Simulation summary

Task: estimate the DFT-r2SCAN result for a Zn atom (bonded to 4 O; 3.59 Å from the defect) at an O vacancy (charge 0; the missing O was bonded to 2 In and 2 Zn; nearest metals In at 1.2 Å, Zn at 2.0 Å, In at 2.5 Å, Zn at 2.7 Å and Zn at 3.6 Å) in a-In-Zn-O (cation ratio In:Zn = 1:5) (remark: not checked against measurements; a learned potential made the glass; with the core hole its sign may differ).
Answer: Zn 1s XPS binding energy shift (initial-state approximation) referenced to the mean of all Zn sites in the defect-free film 0.26 eV and initial-state ΔBE(Zn 1s) vs. the same atom without the defect 0.03 eV

Q: What does BEEF-vdW on rev-vdW-DF2 geometries give for an ordered monolayer of the alcohol C10H5F17O (R-OH → RO* + ½ H2, R = 1H,1H,2H,2H-perfluorodecyl) on adsorbate-free Cu(111) surface (packing density 3.64 molecules/nm², 2 per supercell) (remark: not checked against measurements)?
A: The energy change per molecule on reaction of the gas with the uncoated surface (negative if energy is released) is -0.78 eV and the substrate work function before coating is 4.97 eV.

Q: What does r2SCAN+rVV10 give for the reaction Si-O + HBr → Si-Br + H-O of one molecule with one Si-O bond in normal-density amorphous SiO₂ generated by bond switching (one representative site, d(Si–O) = 1.6 Å, ∠Si–O–Si = 147°, attacked Si bound to 4 O, leaving O to 2 Si) (remark: this method missed its lab check on reaction energies; the glass is a bond-switching model; the attacked bond doesn't fully break)?
A: The energy of the product minus that of the free molecule plus the empty glass is 1.50 eV.

Q: What does r2SCAN+rVV10 give for the antipolar Pbca phase of HfO₂ with La and Nb substituted on 6.25% and 6.25% of the cation sites, respectively (in-plane cell vectors of the polar phase's (001) plane scaled by +2% biaxial strain, own orientation of lowest energy, one special quasi-random Hf₂₈La₂Nb₂O₆₄ cell) (remark: not checked against measurements)?
A: The minimum pseudocubic lattice parameter is 4.950 Å, the intermediate edge length of the pseudocubic cell is 5.160 Å and the longest pseudocubic lattice parameter is 5.362 Å.

Q: What does r2SCAN on HSE06 geometries give for the Ti–S complex (Ti_Hf–S_O) in monoclinic HfO₂ (charge -1, spin 1/2, on the O site with 3 Hf at a mean 2.08 Å, about C1 symmetry, nucleus: S with 1 Ti at 2.31 Å and 2 Hf at 2.40 to 2.49 Å, part of the defect, 2.31 Å from the atom with the most spin) (remark: the isotropic part lacks core polarization)?
A: The ³³S Fermi contact hyperfine coupling is -7.14 MHz and the ³³S axial hyperfine coupling constant b (where A∥ = a + 2b) is -0.60 MHz.

Q: What does LC-ωPBE-D3(BJ)/SMD//B3LYP-D4 give for the aqueous cleavage of the Si-O bond of SiF3-OHf(OH)3 (a cluster model of a silicate of Hf) by HF with H3O⁺ (3 further explicit waters, etchant at 1 mol/L, its parts already together, associative path) (remark: this method missed its lab check; includes the metal's uptake of water; the metal may hold too few waters; forms with a further bridge, which can be much lower, were left out)?
A: The G(INT3, adduct) − G(separated reactants) at 25 °C is -79.4 kJ/mol, the ΔG(separated reactants → TS4) at 25 °C (H transfer with Si–O bond breaking) is -46.7 kJ/mol and the Gibbs free energy of the product complex relative to the separated reactants at 25 °C is -67.8 kJ/mol.

Task: estimate the transition-state theory on RPBE//r2SCAN+rVV10 result for the etch step CH3Cl(g) → CH3 (on 2 Ni) + Cl (on 4 Ni) (CH3Cl breaking its C-Cl bond) on bare Ni(100) (0.96 nm² cell) (remark: not checked against measurements).
Answer: log10 of the gas-surface reaction rate per open site in s⁻¹ at 1 Torr and 600 °C, gas phase as the initial state 0.3

Task: estimate the r2SCAN+rVV10 result for the etch step (*Si)SiF3 + Cl(g) → *Si• + SiClF3(g) (Cl• breaking the last Si-Si back bond; once the site has reacted with 2 F2) on dimer-reconstructed Si(100)-(2×1) surface with each dimer atom capped by one F (periodic surface cell, 1.18 nm² in area).
Answer: zero-point correction to the activation barrier from the adsorbed state -0.01 eV

Task: estimate the rev-vdW-DF2 result for bond scission in HCOOH* to give HCO* and OH* on Ir(211) with a pre-existing CH₂CHCH₂ adlayer of density 1.8 nm⁻² (slab area 1.09 × 10⁻¹⁴ cm² per cell) (remark: this method missed its lab check on clean surfaces' barriers; any barrier to entering the layer is left out).
Answer: energy of the activated complex relative to the reactant in the gas phase -0.59 eV

Q: What does DFT-r2SCAN give for an O atom (bonded to 2 Ga; 3.34 Å from the defect) at interstitial H (charge +1; as a hydroxyl; nearest metals Ga at 2.5 Å, In at 2.7 Å, In at 2.9 Å, Zn at 3.1 Å and Ga at 3.1 Å) in amorphous multicomponent oxide with In, Ga and Zn cations in a mole ratio of 2:3:1 (remark: not checked against measurements; a learned potential made the glass; without the cell's charged background, about 0.2 eV higher per unit of positive charge; with the core hole its sign may differ)?
A: The O 1s XPS binding energy shift (initial-state approximation) referenced to the mean of all O sites in the defect-free film is -0.55 eV and the initial-state ΔBE(O 1s) vs. the same atom without the defect is 0.08 eV.

Task: estimate the DFT-HSE06 result for V_O with 2 added H near the m-HfO₂(001)/a-SiO₂ interface (2.5 Å from interface 1, on the monoclinic HfO₂ side) (remark: one site in one model).
Answer: total spin magnetization in charge state +1 1 Bohr magnetons and largest local magnetic moment by Hirshfeld analysis, on Hf, charge state +1 0.31 Bohr magnetons

Q: What does transition-state theory with Eckart tunneling on ωB97M-V//ωB97X-D3(BJ) give for the ligand redistribution TiI₄(g) + GeH₄(g) → TiHI₃(g) + GeH₃I(g) (remark: not checked against measurements)?
A: The log10 of the per-collision reaction probability at 100 °C in the high-pressure limit is -20.9, the log10 of the per-collision reaction probability at 200 °C in the high-pressure limit is -17.2, the log10 of the per-collision reaction probability at 300 °C in the high-pressure limit is -14.7 and the log10 of the per-collision reaction probability at 400 °C in the high-pressure limit is -12.9.

Q: What does DFT-HSE06 give for a Sb substitutional in diamond (C) (0 charge state, S = 1/2, near-C3v symmetry) (remark: the cell is far too small for this state)?
A: The sum of C atomic spin populations is 0.94 electrons and the sum of Sb atomic spin populations is 0.06 electrons.

Q: What does harmonic transition-state theory on r2SCAN+rVV10//rev-vdW-DF2 give for MoOCl₃(ads) → MoOCl₂(ads) + Cl(ads) on Mo(110) at a Si precoverage of 10.7 nm⁻² (slab area 1.12 × 10⁻¹⁴ cm² per cell) (remark: the same calculation in rev-vdW-DF2 missed its lab check on clean surfaces' barriers; may be too fast, as any rise to the separated fragments isn't counted)?
A: The log₁₀ of the surface reaction probability per collision from the gas phase at 300 °C is 0.0.

Task: estimate the DFT-r2SCAN result for ZnO:Na (layered hexagonal, planarity enforced, Na = 8.33% of cations, compensating V_O = 4.17% of O sites) (cell and ions relaxed to zero stress, single Zn₄₄Na₄O₄₆ SQS cell) (remark: not checked against measurements).
Answer: a lattice parameter 3.459 Å and c-axis lattice constant 4.445 Å

Q: What does r2SCAN+rVV10 give for the reaction 1/2 Br2(g) → Br(surface) on initially clean InP(110) after adsorption of 4.1 Br atoms per nm² (periodic surface cell, 1.47 nm² in area) (remark: this method missed its lab check on metals; a rebuilt layer, which a real surface needn't reach)?
A: The mean reaction energy between zero coverage and this coverage is -1.81 eV and the average ΔE of reaction over the coverage range from 2.7 per nm² to the present coverage is -1.80 eV.